formula & case & method & remark & result \\
\hline
NH$_2$/NH-terminated a-Si$_3$N$_4$ (4.3 NH$_2$ nm⁻², 4.3 NH nm⁻²) & surface N atom (bonded to H and Si, and to C of the adsorbate; 0.3 Å below the adsorbate-free surface's top heavy atom) beside reacted W(CO)6 (inserted into a surface Si-N bond), adsorption density 0.86 nm⁻² & HSE06 ΔSCF on r²SCAN+rVV10 geometries & its lab check passed, but had no case like this; one small patch, and a learned potential made the glass; the surface is metastable, as it has a lower form; other products may be lower & nitrogen 1s ionisation energy referred to the adsorbate-free surface's vacuum level after calibration against a single measured line 402.85 eV; N 1s binding energy shift relative to the substrate peak 1.77 eV \\
bare RuAl (110) substrate & N atom (bonded to 2 H and C, and to Ru of the surface) of intact adsorbed aniline, adsorption density 1.00 nm⁻² & r²SCAN ΔSCF on r²SCAN+rVV10 geometries & its lab check passed, but had no case like this & N 1s binding energy (referenced to the Fermi level, calibrated to one measured line) 400.44 eV \\
dried non-crystalline SiO$_2$ with strained, surface-exposed Si and free OH at an areal density of 1.4 nm⁻² & N atom (bonded to 2 H and C, and to Si of the surface) of intact adsorbed BuNH2, adsorption density 0.69 nm⁻² & PBEsol ΔSCF on r²SCAN+rVV10 geometries & its lab check passed, but had no case like this; one small patch, and a learned potential made the glass; the surface is metastable, as it has a lower form & nitrogen 1s ionisation energy referred to the adsorbate-free surface's vacuum level after calibration against a single measured line 407.44 eV \\
amorphous HfO$_2$ with 6.7 OH groups/nm² & N atom (in C8H25N4Zr; bonded to 2 C and Zr; one of 2 alike) of reacted Zr(NMe2)4 (turned into C8H25N4Zr (with H from the slab, on Hf and O)), adsorption density 0.84 nm⁻² & HSE06 ΔSCF on r²SCAN+rVV10 geometries & its lab check passed, but had no case like this; one small patch, and a learned potential made the glass; other products may be lower & nitrogen 1s ionisation energy referred to the adsorbate-free surface's vacuum level after calibration against a single measured line 402.48 eV \\
Mo(110), with half a layer of O in threefold hollows (2×1) & N atom (bonded to H, N and C) of intact adsorbed benzotriazole, coverage 0.89 per nm² & r²SCAN ΔSCF on r²SCAN+rVV10 geometries & its lab check passed, but had no case like this & N 1s binding energy (referenced to the Fermi level, calibrated to one measured line) 400.49 eV \\
gaseous bis(bis(trimethylsilyl)amido)germanium (Ge(hmds)2) & N atom (bonded to 2 Si and Ge; one of 2 alike), isolated molecule & HSE06 ΔSCF on r²SCAN+rVV10 geometries & - & N 1s BE (vs. E$_{vac}$, one-point calibration to experiment) 402.25 eV; N 1s XPS peak shift in binding energy, referenced to N with 3 bonded H neighbours in NH$_3$ vapour -3.27 eV \\
adsorbate-free CoSi$_2$(111) cut to expose an intact Si-Co-Si sandwich layer & N atom (in C6H16NSi; bonded to 2 C and Si, and to Si of the surface) of reacted SiH3(NiPr2) (split into C6H16NSi (on Co and Si) and H (on Co and Si)), adsorption density 0.91 nm⁻² & r²SCAN ΔSCF on r²SCAN+rVV10 geometries & its lab check passed, but had no case like this; other products may be lower & N 1s binding energy (referenced to the Fermi level, calibrated to one measured line) 398.37 eV \\
bare TiN(100) & surface N atom (bonded to 5 Ti, and to Mo of the adsorbate; 0.1 Å above the adsorbate-free surface's top heavy atom) beside intact adsorbed MoCl5, coverage 0.86 per nm² & PBEsol ΔSCF on r²SCAN+rVV10 geometries & its lab check passed, but had no case like this; may be in another magnetic state & N 1s binding energy (referenced to the Fermi level, calibrated to one measured line) 397.55 eV; N 1s binding energy shift relative to the substrate peak 0.11 eV \\
(2×2)-O/Ru(0001) (0.25 ML, hcp hollow) & N atom (in C6H18N3Sn; bonded to 2 C and Sn; N-C 1.41 to 1.45 Å, N-Sn 2.12 Å) of reacted Sn(NMe2)4 (split into C6H18N3Sn (on Ru) and C2H6N (on Ru)), adsorption density 0.99 nm⁻² & r²SCAN ΔSCF on r²SCAN+rVV10 geometries & its lab check passed, but had no case like this; other products may be lower & N 1s binding energy (referenced to the Fermi level, calibrated to one measured line) 397.55 eV \\
TiN(001)/monoclinic HfO$_2$(010)/TiN(001) capacitor & N atom (bonded to 4 Ti at 1.95 to 2.12 Å; 2.2 Å from the defect's centre; in the electrode's outer plane) at a Ti vacancy (in the electrode's outer plane) in a stack & r²SCAN ΔSCF & atoms' shifts narrowly missed their lab check; one small model of the interface; the stack has a lower, rebuilt form & N 1s binding energy relative to the Fermi level, calibrated to one measured line 396.01 eV; E$_B$(N 1s) − mean E$_B$(N 1s, defect-free electrode interior) -1.02 eV \\
uncovered (111) face of copper & N atom (bonded to 2 C and Si, and to Cu of the surface; one of 2 alike) of intact adsorbed SiMe2(NMe2)2, adsorption density 1.14 nm⁻² & PBEsol ΔSCF on r²SCAN+rVV10 geometries & its lab check passed, but had no case like this; the hole is probably overscreened in this small cell & N 1s binding energy (referenced to the Fermi level, calibrated to one measured line) 399.46 eV \\
hydroxylated α-Al2O3(0001), with 15.3 bridging OH per nm² & N atom (bonded to H, and to O of the surface; accepting 2 H bonds from O) of intact adsorbed NH, coverage 0.73 per nm² & HSE06 ΔSCF on r²SCAN+rVV10 geometries & at best metastable, as a reacted form is lower; less sure, as electrons probably drifted into a level that the hole pulls down & nitrogen 1s ionisation energy referred to the adsorbate-free surface's vacuum level after calibration against a single measured line 402.29 eV \\
hydroxylated (001) face of anatase-phase TiO$_2$ bearing 4.7 terminal OH groups per square nanometer & N atom (in C4H12N2Ti; bonded to 2 C and Ti) of the adsorbed product of the step O-H* + O-Ti(NMe2)3* → (O)2Ti(NMe2)2* + HNMe2 (earlier: Ti(NMe2)4 binds at O-H and loses NMe2 as HNMe2), adsorption density 0.78 nm⁻² & HSE06 ΔSCF on r²SCAN+rVV10 geometries & its lab check passed, but had no case like this; the real surface's full reconstruction is left out; the product may have lower forms & nitrogen 1s ionisation energy referred to the adsorbate-free surface's vacuum level after calibration against a single measured line 403.26 eV \\
uncovered (111) face of rhodium & N atom (bonded to 2 C and Sn, and to Rh of the surface; one of 2 alike) of intact adsorbed Sn(NMe2)4, adsorption density 1.01 nm⁻² & RPBE ΔSCF on r²SCAN+rVV10 geometries & its lab check passed, but had no case like this; partly dissociated, with a bond stretched by over 18%; at best metastable, as a reacted form is lower & N 1s binding energy (referenced to the Fermi level, calibrated to one measured line) 397.62 eV \\
bare NiAl (110) substrate & N atom (bonded to 2 C and Si, and to Al of the surface) of intact adsorbed SiH3(NMe2), adsorption density 1.08 nm⁻² & PBEsol ΔSCF on r²SCAN+rVV10 geometries & its lab check passed, but had no case like this & N 1s binding energy (referenced to the Fermi level, calibrated to one measured line) 399.42 eV \\
(-111)-oriented monoclinic ZrO$_2$ after surface hydroxylation (4.5 × 10¹⁴ OH/cm² in bridging sites) & N atom (in C7H11HfN; bonded to 2 C and Hf, and to Zr of the surface) of the adsorbed product of the step O-H* + O-Hf(C5H5)(NMe2)2* → (O)2Hf(C5H5)(NMe2)* + HNMe2 (earlier: HfCp(NMe2)3 binds at O-H and loses NMe2 as HNMe2), adsorption density 0.75 nm⁻² & PBEsol ΔSCF on r²SCAN+rVV10 geometries & its lab check passed, but had no case like this; the product may have lower forms & nitrogen 1s ionisation energy referred to the adsorbate-free surface's vacuum level after calibration against a single measured line 403.04 eV \\
gaseous bis(1-dimethylamino-2-methyl-2-propoxo)germanium (Ge(dmamp)2) & N atom (bonded to 3 C and Ge), one molecule in free space & RPBE ΔSCF on r²SCAN+rVV10 geometries & - & N 1s BE (vs. E$_{vac}$, one-point calibration to experiment) 404.91 eV; N 1s XPS peak shift in binding energy, referenced to N with 3 bonded H neighbours in NH$_3$ vapour -0.61 eV \\
θ-TaN(0001), with a full layer of NH in the places of the next N & surface N atom (bonded to H and 3 Ta; level with the surface's top heavy atom; one of 12 alike) & RPBE ΔSCF on r²SCAN+rVV10 geometries & its lab check passed, but had no case like this; an idealized termination; the slab is probably too thin, so it may be 0.4 eV off & N 1s binding energy (referenced to the Fermi level, calibrated to one measured line) 396.46 eV; N 1s binding energy shift relative to the substrate peak -1.56 eV \\
bare AlN (10-10) substrate & surface N atom (bonded to H and 3 Al; level with the adsorbate-free surface's top heavy atom) beside reacted H2 (split into H (on N) and H (on Al)), adsorption density 1.08 nm⁻² & HSE06 ΔSCF on r²SCAN+rVV10 geometries & its lab check passed, but had no case like this; other products may be lower & nitrogen 1s ionisation energy referred to the adsorbate-free surface's vacuum level after calibration against a single measured line 402.71 eV; N 1s binding energy shift relative to the substrate peak 1.59 eV \\
hydroxyl-terminated beta-Ga$_2$O$_3$ (010) surface carrying 5.8 OH/nm² at terminal sites and 5.8 OH/nm² at bridging sites & N atom (in C6H18HfN3; bonded to 2 C and Hf, and to Ga of the surface) of the adsorbed product of the step O-H* + Hf(NMe2)4 → O-Hf(NMe2)3* + HNMe2, adsorption density 0.73 nm⁻² & PBEsol ΔSCF on r²SCAN+rVV10 geometries & its lab check passed, but had no case like this; the product may have lower forms & nitrogen 1s ionisation energy referred to the adsorbate-free surface's vacuum level after calibration against a single measured line 402.83 eV \\
gaseous 1,2,4-triazole & N atom (bonded to H, C and N), one molecule in free space & r²SCAN ΔSCF on r²SCAN+rVV10 geometries & - & N 1s BE (vs. E$_{vac}$, one-point calibration to experiment) 407.64 eV; N 1s XPS peak shift in binding energy, referenced to N with 3 bonded H neighbours in NH$_3$ vapour 2.12 eV; initial-state contribution to the nitrogen 1s chemical shift from nitrogen with 3 bonded hydrogen neighbours in NH$_3$ vapour 3.25 eV; N 1s final-state shift (screening part only) vs. N bonded to 3 H in NH$_3$(g) -1.13 eV \\
Si(100)-(2×1), with one H on each dimer atom & N atom (in C9H24HfN3; bonded to 2 C and Hf; one of 3 alike) of the adsorbed product of the step Si-H* + Hf(NEtMe)4 → Si-Hf(NEtMe)3* + HNEtMe, coverage 0.85 per nm² & PBEsol ΔSCF on r²SCAN+rVV10 geometries & its lab check passed, but had no case like this; the product may have lower forms & nitrogen 1s ionisation energy referred to the adsorbate-free surface's vacuum level after calibration against a single measured line 402.90 eV \\
bare amorphous InGaZnO4 & N atom (bonded to 2 C and Sn, and to Zn of the surface) of intact adsorbed Sn(NMe2)4, coverage 0.86 per nm² & PBEsol ΔSCF on r²SCAN+rVV10 geometries & its lab check passed, but had no case like this; one small patch, and a learned potential made the glass & nitrogen 1s ionisation energy referred to the adsorbate-free surface's vacuum level after calibration against a single measured line 404.72 eV \\
uncovered (0001) face of cobalt & N atom (bonded to 2 H and C, and to Co of the surface) of intact adsorbed aniline, adsorption density 1.19 nm⁻² & RPBE ΔSCF on r²SCAN+rVV10 geometries & its lab check passed, but had no case like this & N 1s binding energy (referenced to the Fermi level, calibrated to one measured line) 400.37 eV \\